methylated a-SiO2 slab modeling SiOCH, bearing 2.8 Si-CH3 groups and 1.4 OH groups per nm², reaction O-H* + CoCp2 → O-Co(C5H5)* + CpH (CoCp2 = bis(cyclopentadienyl)cobalt) at a full inhibitor layer of bis(dimethylamino)dimethylsilane (bound by SiMe2(NMe2)2 + H* → SiC4H12N* + C2H7N; 0.7 per nm²), in-plane cell area 1.45 nm², pressure of the gas 10 Pa by transition-state theory on r2SCAN+rVV10 (remark: not checked against measurements; one patch of a glass that a learned potential made; the slab may have a lower form; with estimated vibrations) → Arrhenius-form activation energy for release of the gaseous product from the surface at 250 °C 1.17 eV, log10 of the prefactor of desorption of the gaseous product in s⁻¹ at 250 °C 19.2, log10 of the desorption rate constant of the gaseous product in s⁻¹ at 250 °C 7.9
amorphous HfO2 with 6.7 OH/nm², reaction C6H6N* + H* → aniline at a full inhibitor layer of aniline (bound by aniline + OH* → C6H6N* + H2O; 4.2 per nm²), 1.19 nm² of surface per supercell by transition-state theory on ωB97M-V//r2SCAN+rVV10 (remark: r2SCAN+rVV10 missed its lab check on layers' densities and losses; one patch of a glass that a learned potential made; other bonds change too; with estimated vibrations) → Arrhenius-form activation energy for release of the gaseous product from the surface at 250 °C 1.48 eV, log10 of the desorption rate constant of the gaseous product in s⁻¹ at 250 °C 3.7
β-Si3N4(0001) with 6.0 OH/nm² and 6.0 NH/nm², reaction O-H* + MoO2(acac)2 → O-MoO2(acac)* + Hacac (MoO2(acac)2 = bis(acetylacetonato)dioxomolybdenum), in-plane cell area 1.50 nm², pressure of the gas 10 Pa by transition-state theory on HSE06-D3(BJ)//r2SCAN+rVV10 (remark: not checked against measurements; the slab has a lower form) → Arrhenius-form activation energy for release of the gaseous product from the surface at 250 °C 0.47 eV, log10 of the desorption rate constant of the gaseous product in s⁻¹ at 250 °C 13.0
amorphous TiO2 with 4.1 OH per nm², reaction C4H12NOSi* + H* → C4H13NOSi at a full inhibitor layer of bis(dimethylamino)dimethylsilane (bound by SiMe2(NMe2)2 + H* → SiC4H12N* + C2H7N; 2.0 per nm²), 1.46 nm² cell by transition-state theory on r2SCAN+rVV10 (remark: this method missed its lab check on layers' densities and losses; one patch of a glass that a learned potential made) → Arrhenius-form activation energy for release of the gaseous product from the surface at 250 °C 1.36 eV, log10 of the prefactor of desorption of the gaseous product in s⁻¹ at 250 °C 20.2, log10 of the desorption rate constant of the gaseous product in s⁻¹ at 250 °C 7.1
hydroxylated monoclinic ZrO2(-111), with 4.5 bridging OH per nm², reaction O-H* + Ru(EtCp)(NC4H4) → O-Ru(EtCp)* + pyrrole (Ru(EtCp)(NC4H4) = (ethylcyclopentadienyl)(pyrrolyl)ruthenium), 1.33 nm² cell, gas at 10 Pa by transition-state theory on optB88-vdW//r2SCAN+rVV10 (remark: not checked against measurements) → Arrhenius-form activation energy for release of the gaseous product from the surface at 250 °C 1.05 eV, log10 of the desorption rate constant of the gaseous product in s⁻¹ at 250 °C 6.5
bare Cu(111), reaction [C4H10N]* + HfCl4 → Cl* + [C4H10N]HfCl3 at a full inhibitor layer of butylamine (bound by BuNH2 → C4H10N* + ½ H2; 6.1 per nm²), less one molecule per cell,, 1.48 nm² cell, gas at 10 Pa by transition-state theory on r2SCAN+rVV10 (remark: not checked against measurements; with estimated vibrations) → Arrhenius-form activation energy for release of the gaseous product from the surface at 250 °C 0.72 eV, log10 of the prefactor of desorption of the gaseous product in s⁻¹ at 250 °C 18.9, log10 of the desorption rate constant of the gaseous product in s⁻¹ at 250 °C 11.9
amorphous MoO3 with 4.1 OH per nm² (a model of molybdenum's native oxide), reaction O-H* + Hf(NMe2)4 → O-Hf(NMe2)3* + HNMe2 (Hf(NMe2)4 = tetrakis(dimethylamido)hafnium) at a full inhibitor layer of butanethiol (bound by BuSH + OH* → C4H9S* + H2O; 4.1 per nm²), less one molecule per cell,, 1.46 nm² cell, gas at 10 Pa by transition-state theory on r2SCAN+rVV10 (remark: not checked against measurements; an upper limit; one patch of a glass that a learned potential made; with estimated vibrations) → Arrhenius-form activation energy for release of the gaseous product from the surface at 250 °C 1.08 eV, log10 of the prefactor of desorption of the gaseous product in s⁻¹ at 250 °C 18.8, log10 of the desorption rate constant of the gaseous product in s⁻¹ at 250 °C 8.3, log10 of the reactive sticking coefficient at 250 °C 0.0
Cu2O(100) with 5.6 bridging OH per nm² (a model of copper's native oxide), carrying the product of O-H* + MoCl5 → O-MoCl4* + HCl, reaction MoCl4* + H2 → MoHCl3* + HCl, in-plane cell area 1.43 nm², pressure of the gas 10 Pa by transition-state theory on r2SCAN+rVV10 (remark: not checked against measurements) → Arrhenius-form activation energy for release of the gaseous product from the surface at 250 °C 0.31 eV, log10 of the prefactor of desorption of the gaseous product in s⁻¹ at 250 °C 14.8, log10 of the desorption rate constant of the gaseous product in s⁻¹ at 250 °C 11.8
amorphous Al2O3 with 7.2 OH per nm², reaction O-H* + Ru(EtCp)(dmpd) → O-Ru(EtCp)* + Hdmpd (Ru(EtCp)(dmpd) = (2,4-dimethylpentadienyl)(ethylcyclopentadienyl)ruthenium), 1.11 nm² cell, gas at 10 Pa by transition-state theory on optB88-vdW//r2SCAN+rVV10 (remark: not checked against measurements; one patch of a glass that a learned potential made; the slab has a lower form) → Arrhenius-form activation energy for release of the gaseous product from the surface at 250 °C 1.03 eV, log10 of the desorption rate constant of the gaseous product in s⁻¹ at 250 °C 10.4
clean TiN (100) facet, reaction [C6H5S]* + Ru(tmm)(CO)3 → [C6H5S]Ru(tmm)(CO)2* + CO (Ru(tmm)(CO)3 = tricarbonyl(trimethylenemethane)ruthenium) at a full inhibitor layer of benzenethiol (bound by PhSH → C6H5S* + ½ H2; 2.8 per nm²), in-plane cell area 1.78 nm², pressure of the gas 10 Pa by transition-state theory on r2SCAN+rVV10 (remark: not checked against measurements; the separated products may be too high; with estimated vibrations) → Arrhenius-form activation energy for release of the gaseous product from the surface at 250 °C 0.77 eV, log10 of the prefactor of desorption of the gaseous product in s⁻¹ at 250 °C 15.8, log10 of the desorption rate constant of the gaseous product in s⁻¹ at 250 °C 8.3
clean Ru(0001) surface, reaction C6H13S* + H2O → HexSH + OH* at a full inhibitor layer of hexanethiol (bound by HexSH → C6H13S* + ½ H2; 5.7 per nm²), in-plane cell area 1.57 nm², pressure of the gas 10 Pa by transition-state theory on rev-vdW-DF2//r2SCAN+rVV10 (remark: r2SCAN+rVV10 missed its lab check on layers' densities and losses) → Arrhenius-form activation energy for release of the gaseous product from the surface at 250 °C 1.52 eV, log10 of the desorption rate constant of the gaseous product in s⁻¹ at 250 °C 4.6